| Compound | Case | Functional | Remark | Result |
|---|---|---|---|---|
| substitutional nitrogen (N_O) near the interface in an amorphous HfO2-on-In3GaZn2O8 stack, both layers amorphous | 0.5 Å into the amorphous In3GaZn2O8 from interface 1, at a site bonded to 1 Ga + 1 Hf + 1 Zn | HSE06 | one site in one model; the glass itself may hold the carrier; includes a wider rearrangement of the stack; this method missed its lab check | 0/-1 CTL referenced to the VBM of amorphous In3GaZn2O8 1.87 eV; (0/-1) charge transition level below the CBM of amorphous In3GaZn2O8 0.40 eV; 0/-1 CTL referenced to the VBM of amorphous HfO2 2.26 eV; (0/-1) charge transition level below the CBM of amorphous HfO2 3.29 eV |
| substitutional nitrogen (N_O) near the interface in an amorphous Al2O3-on-In3GaZn2O8 stack, both layers amorphous | 0.2 Å into the amorphous Al2O3 from interface 1, at a site bonded to 3 Al | r2SCAN | one site in one model; not converged with the cell's size; the same calculation in HSE06 missed its lab check | +2/+1 CTL referenced to the VBM of amorphous In3GaZn2O8 0.59 eV |